Computed values

| Crystal | System | Method | Remark | Result |
|---|---|---|---|---|
| HfF$_4$(100) facet | ligand transfer F* + Sn(acac)2 → acac* + SnF(acac), which hands acac to a top Hf atom (originally bonded to 6 F), cell area 1.52 nm² | HSE06-D3(BJ)//r2SCAN+rVV10 | not checked against measurements | ΔE$_{ads}$ before reaction (negative if bound) -1.92 eV; E$_{rxn}$, isolated reactants to isolated products -1.38 eV; reaction energy with products still adsorbed, relative to the separated reactants -1.62 eV; product desorption energy 0.24 eV; reaction energy from the separated reactants to the separated products, in the surface's lowest form found -1.46 eV |
| amorphous-phase AlOF | ligand transfer F* + HCOOH → HCOO* + HF, which hands HCOO to a top Al atom (originally bonded to 4 F and 2 O), cell area 1.39 nm² | r2SCAN+rVV10 | not checked against measurements; one site of one small amorphous model; other bonds change too; the starting site has a lower form | ΔE$_{ads}$ before reaction (negative if bound) -1.99 eV; reaction energy with products still adsorbed, relative to the separated reactants -0.38 eV |
| Ge(110), with one H on each top Ge atom | etch step (*Ge)(*GeH)2GeH + H2(g) → (*GeH)2GeH2 + *GeH (H2 breaking the Ge-Ge back bond), 1.36 nm² cell | r2SCAN+rVV10 | not checked against measurements | ΔE$_{ads}$ prior to reaction (< 0 when bound) -0.03 eV; product energy relative to the separated reactants 0.61 eV |
| clean Au(111) | etch step CF4(g) → CF3 (on 1 Au) + F (on 3 Au) (CF4 breaking its C-F bond), cell area 1.16 nm² | rev-vdW-DF2//r2SCAN+rVV10 | not checked against measurements | ΔE$_{ads}$ before reaction (negative if bound) -0.13 eV; reaction energy relative to the separated reactants 1.32 eV |
| Si(100)-(2×1):H (one H per dimer atom) | reaction Si-H* + Mg(EtCp)2 → Si-Mg(EtCp)* + EtCpH (ligand exchange on a hydrogen-ended surface), simulation cell of area 1.18 nm² | HSE06-D3(BJ)//r2SCAN+rVV10 with a ωB97M-V cluster correction | not checked against measurements | ΔE$_{ads}$ of the pre-reaction complex (negative when bound) -0.81 eV; E(separated products) − E(separated reactants) 0.45 eV; relative energy of the adsorbed product state before desorption (separated reactants = 0) -0.16 eV; desorption energy of the gas-phase product 0.61 eV |
| amorphous SiO2 with 4.1 F per nm² | etch step (*O)SiF3 + CHF3(g) → *OCHF2 + SiF4(g) (CHF3 breaking the last Si-O back bond; once the site has reacted with 2 HF), at the Si that starts bonded to F at 1.56, F at 1.57, F at 1.57 and O at 1.60 Å, whose 1.60 Å bond breaks, 1.45 nm² cell | HSE06-D3(BJ)//r2SCAN+rVV10 with a ωB97M-V cluster correction | not checked against measurements; one patch of a glass that a learned potential made; one site of one small amorphous model; the surface is metastable, as it has a lower form | ΔE$_{ads}$ prior to reaction (< 0 when bound) -0.25 eV; E(separated products) − E(separated reactants) 0.12 eV; relative energy of the adsorbed product state (separated reactants = 0) -0.15 eV |
| clean monoclinic ZrO$_2$(001) surface | etch step CHF3(g) → CF2 (near the surface, with no covalent bond to it) + F (on 2 Zr) + H (on 1 O) (CHF3 breaking its C-F bond), cell area 1.07 nm² | HSE06-D3(BJ)//r2SCAN+rVV10 | not checked against measurements; the surface is metastable, as it has a lower form | ΔE$_{ads}$ before reaction (negative if bound) -0.50 eV; reaction energy relative to the separated reactants -0.25 eV |
| bixbyite In$_2$O$_3$(111) with a bridging hydroxyl coverage of 3.4 OH/nm² | reaction O-H* + InBr3 → O-InBr2* + HBr (first ligand exchange), surface supercell of 1.78 nm² | HSE06-D3(BJ)//r2SCAN+rVV10 | not checked against measurements | adsorption energy of the reactant before it reacts (negative values mean binding) -2.73 eV; energy of reaction between isolated reactants and isolated products -0.32 eV; energy of reaction from isolated reactants to isolated products, at the best site identified -0.71 eV; energy change from separated reactants to products still adsorbed on the surface -0.75 eV; desorption energy of the gaseous product 0.43 eV |
| anatase TiO$_2$(001) surface hydroxylated with 4.7 singly coordinated (terminal) OH per nm² | reaction O-H* + TiF4 → O-TiF3* + HF (first ligand exchange), surface supercell of 1.28 nm² | r2SCAN+rVV10 | not checked against measurements | adsorption energy of the reactant before it reacts (negative values mean binding) -1.13 eV; energy of reaction between isolated reactants and isolated products -0.26 eV; energy of reaction from isolated reactants to isolated products, at the best site identified -0.34 eV; energy change from separated reactants to products still adsorbed on the surface -0.71 eV; desorption energy of the gaseous product 0.45 eV |
| diamond(100)-(2×1), with one H on each dimer atom | etch step (*C)2(*CH)CH + NF2(g) → (*C)2(*CH)C• + NHF2(g) (NF2• taking H), 1.01 nm² cell | r2SCAN+rVV10 | not checked against measurements | ΔE$_{ads}$ prior to reaction (< 0 when bound) -0.14 eV; E(separated products) − E(separated reactants) 1.32 eV |
| bare (110) surface of rutile GeO$_2$ | etch step NF3(g) → F (on 1 Ge) + NF2 (on 1 O) (NF3 breaking its N-F bond), in-plane cell area of 1.07 nm² | r2SCAN+rVV10 | not checked against measurements; sensitive to the slab's thickness | ΔE$_{ads}$ prior to reaction (< 0 when bound) -0.44 eV; product energy relative to the separated reactants -1.84 eV |
| β-Si$_3$N$_4$(0001) (NH$_2$: 6.0/nm², NH: 6.0/nm²) | reaction N-Ta(NH2)(NMe2)3* + NH3 → N-Ta(NH2)2(NMe2)2* + HNMe2 (co-reactant's ligand exchange; following N-H* + Ta(NMe2)5 → N-Ta(NMe2)4* + HNMe2 and then N-Ta(NMe2)4* + NH3 → N-Ta(NH2)(NMe2)3* + HNMe2; the grafted Ta is bonded to one NH of the surface), simulation cell of area 1.50 nm² | HSE06-D3(BJ)//r2SCAN+rVV10 | not checked against measurements | ΔE$_{ads}$ of the pre-reaction complex (negative when bound) -0.40 eV; E(separated products) − E(separated reactants) 0.01 eV; energy of reaction ΔE$_r$ at the most favourable site studied (reactants and products both separated) -0.10 eV; relative energy of the adsorbed product state before desorption (separated reactants = 0) 0.06 eV; desorption energy of the gas-phase product -0.05 eV |
| (010)-oriented β-Ga$_2$O$_3$ with a hydroxylated surface, 5.8 terminal and 5.8 bridge-bonded OH per nm² | reaction O-GaMe2* + OH → O-GaMe(OH)* + Me (ligand's substitution by a radical; following O-H* + GaMe3 → O-GaMe2* + CH4; the grafted Ga is bonded to one O and one OH of the surface), surface supercell of 1.37 nm² | r2SCAN+rVV10 | not checked against measurements; an electron probably moves on adsorption; the surface has already gained unpaired spins | adsorption energy of the reactant before it reacts (negative values mean binding) -1.96 eV |
| clean MgO(100) surface | ligand transfer O* + MoF6 → O-MoF5* + F*, which hands F to a top Mg atom (originally bonded to 5 O), cell area 1.41 nm² | r2SCAN+rVV10 | not checked against measurements | ΔE$_{ads}$ before reaction (negative if bound) -2.39 eV |
| hydroxylated monoclinic HfO2(-111), with 2.3 terminal OH, 2.3 bridging OH and 2.3 H2O per nm² | reaction O-H* + Ti(OiPr)4 → O-Ti(OiPr)3* + iPrOH (first ligand exchange), 1.31 nm² cell | rev-vdW-DF2//r2SCAN+rVV10 | not checked against measurements | adsorption energy of the reactant before it reacts (negative values mean binding) -1.72 eV; energy of reaction between isolated reactants and isolated products -1.40 eV; energy of reaction from isolated reactants to isolated products, at the best site identified -1.80 eV; energy change from separated reactants to products still adsorbed on the surface -1.33 eV |
| bare Nb(110) | reaction TiCl4 → TiCl3* + Cl* (dissociative adsorption), 1.23 nm² cell | RPBE//r2SCAN+rVV10 | not checked against measurements; a more strongly bound state lies off this path | adsorption energy of the reactant before it reacts (negative values mean binding) -2.06 eV |